Calculated properties

Task: estimate the PBE result for monoclinic NiMnNa4Cl8 (#10).
Answer: V/N 22.5 Å³/atom